At the DFT-PBEsol level, TaNb₂Mn₃ (P4/mmm, No. 123) shows a lowest optical-branch frequency at the BZ center (negative for an imaginary mode) of 87.55 cm⁻¹.